Calculated properties

formula & functional & result \\
\hline
A-type NiSi$_2$/Si at a doping level of 2.5 × 10²⁰/cm³ & LDA & Schottky barrier to the conduction band 0.312 eV; interface separation work (W$_{sep}$) 2.73 J m⁻²; E$_F$ depth into the slab bands 0.00 eV; log₁₀ of the contact resistivity for p-type doping -8.93 Ω cm² \\
contact with 3 atomic layers of MgS sandwiched between Rh and GaP(110) & LDA & Schottky barrier to the conduction band 2.08 eV; midgap state density (log10) 12.10 per eV and cm²; interface separation work (W$_{sep}$) 1.59 J m⁻²; Fermi-level pinning factor S 0.34 \\
Au/As/3-layer ZnSe/GaAs(110) heterostructure & PBE & Schottky barrier to the conduction band 1.57 eV; midgap state density (log10) 12.95 per eV and cm²; interface separation work (W$_{sep}$) 0.571 J m⁻² \\
La–Si–GaP(110) junction with 3 atomic planes of Si & LDA & Schottky barrier to the conduction band 1.47 eV; interface separation work (W$_{sep}$) 2.94 J m⁻² \\
Sc$_3$Si$_5$ contact to 3 × 10²⁰ cm⁻³ doped Si with 1/3 monolayer of B in atomic plane 1 & PBE & Schottky barrier to the conduction band 0.155 eV; interface separation work (W$_{sep}$) 2.16 J m⁻²; E$_F$ depth into the slab bands 0.00 eV; log₁₀ of the contact resistivity for p-type doping -8.66 Ω cm² \\
type-B CoSi$_2$/Si interface with 1/3 ML As in plane 2 and a doping concentration of 3 × 10²⁰ cm⁻³ & PBEsol interface lineup with HSE06 bulk band edges including spin-orbit coupling & Schottky barrier to the conduction band 0.422 eV \\
Rh–ZnS–Si(110) junction with 3 atomic planes of ZnS & PBE & Schottky barrier to the conduction band 0.943 eV; midgap state density (log10) 12.80 per eV and cm²; interface separation work (W$_{sep}$) 1.04 J m⁻² \\
Ca on H on 1-plane Si on GaP(110) & PBE & Schottky barrier to the conduction band 1.09 eV; midgap state density (log10) 13.83 per eV and cm²; interface separation work (W$_{sep}$) 2.08 J m⁻²; Fermi-level pinning factor S 0.20 \\
Ca–MgS–Si(110) junction with 3 atomic planes of MgS & r2SCAN & Schottky barrier to the conduction band 0.744 eV \\
Ca–MgS–Ge(110) junction with 3 atomic planes of MgS & LDA & Schottky barrier to the conduction band 0.385 eV; interface separation work (W$_{sep}$) 1.42 J m⁻² \\
BaMoO3 on AO-ended BaZrO3 at −1% strain, with Ti in its skin, Ir first & LDA & Schottky barrier to the conduction band 1.53 eV; interface separation work (W$_{sep}$) 3.61 J m⁻² \\
Ag–AlAs–Ge(110) junction with 3 atomic planes of AlAs & PBE & Schottky barrier to the conduction band 0.903 eV; interface separation work (W$_{sep}$) 1.49 J m⁻²; Fermi-level pinning factor S 0.065 \\
contact with 3 atomic layers of MgS sandwiched between Ag and GaP(110) & r2SCAN & Schottky barrier to the conduction band 1.82 eV \\
Pt/As/Si(110) interface & LDA & Schottky barrier to the conduction band 1.06 eV; midgap state density (log10) 14.53 per eV and cm² \\
Al on 3-plane Si on GaP(110) & LDA & Schottky barrier to the conduction band 1.91 eV; midgap state density (log10) 13.22 per eV and cm²; interface separation work (W$_{sep}$) 2.46 J m⁻² \\
Ag/H/Si(110) interface & r2SCAN & Schottky barrier to the conduction band 0.282 eV \\